Formula & Symmetry & Method & Remark & Result & experiment \\
\hline
SnGeSi$_{2}$O$_{8}$ & Pm, monoclinic & LDA & - & electron effective mass 0.35 m_e & - \\
rutile niobium dioxide & - & SCAN & doubtful: it includes the strain energy of another functional's geometry & formation energy -2.82 eV/atom & formation enthalpy -797 kJ/mol, or -2.75 eV/atom (rutile type) \\